Computed values

| crystal | symmetry | system | functional | result |
|---|---|---|---|---|
| orthorhombic PtTaTe5 | Cmcm, No. 63 | - | r2SCAN+rVV10 | calculated band gap with spin-orbit coupling 0.00 eV |
| MgGe0.625Si0.375P2 | I-42d, No. 122 | random alloy | HSE06 | calculated band gap with spin-orbit coupling 2.05 eV; calculated gap bowing 0.06 eV |
| HgTe0.262Se0.738 | P3221, No. 154 | random alloy | HSE06 | calculated band gap with spin-orbit coupling 1.20 eV; calculated least direct gap 1.35 eV; calculated gap bowing 0.36 eV |
| CdS0.75Se0.25 | P63mc | random alloy | HSE06 | calculated band gap with spin-orbit coupling 1.97 eV; calculated gap bowing 0.24 eV; bowing with spin-orbit coupling 0.36 eV |
| AgGa0.5Rh0.5O2 | R-3m | random alloy | HSE06 | calculated band gap with spin-orbit coupling 2.19 eV; calculated gap bowing 1.40 eV |
| Y0.1La0.9NbO4 | C2/c, No. 15 | random alloy | HSE06 | calculated band gap with spin-orbit coupling 5.35 eV; calculated least direct gap 5.42 eV; calculated gap bowing 0.08 eV |
| In0.9Y0.1TaO4 | P2/c, No. 13 | random alloy | HSE06 | calculated band gap with spin-orbit coupling 5.32 eV; calculated least direct gap 5.61 eV |
| AgAlS1.5Te0.5 | I-42d, No. 122 | random alloy | HSE06 | calculated band gap with spin-orbit coupling 2.30 eV |
| MoTe0.727S1.273 | R3m, No. 160 | random alloy | HSE06 | calculated band gap with spin-orbit coupling 1.47 eV; calculated least direct gap 1.78 eV; calculated gap bowing -0.44 eV |
| ZnAl1.5Ga0.5O4 | Fd-3m | random alloy | HSE06 | calculated band gap with spin-orbit coupling 5.56 eV; calculated gap bowing 0.48 eV |
| ZnGe0.125Sn0.875As2 | I-42d, No. 122 | random alloy | HSE06 | calculated band gap with spin-orbit coupling 0.68 eV; calculated gap bowing 0.26 eV |
| Sc0.65Ga0.35TaO4 | P2/c, No. 13 | random alloy | HSE06 | calculated band gap with spin-orbit coupling 5.39 eV; calculated least direct gap 5.63 eV; calculated gap bowing 1.27 eV |
| Ge0.244Sn0.756 | Fd-3m | random alloy | HSE06 | calculated band gap with spin-orbit coupling 0.00 eV; calculated gap bowing 1.57 eV |
| Sr6FeIr2O12 | C2/m | - | r2SCAN | calculated band gap with spin-orbit coupling 0.00 eV |
| Sr3Si0.75Ge0.25O | Pnma, No. 62 | random alloy | HSE06 | calculated band gap with spin-orbit coupling 0.67 eV; calculated gap bowing 0.07 eV; bowing with spin-orbit coupling 0.12 eV |
| Y0.125La0.875VO4 | I41/amd, No. 141 | random alloy | HSE06 | calculated band gap with spin-orbit coupling 4.57 eV; calculated least direct gap 4.59 eV; calculated gap bowing 0.17 eV |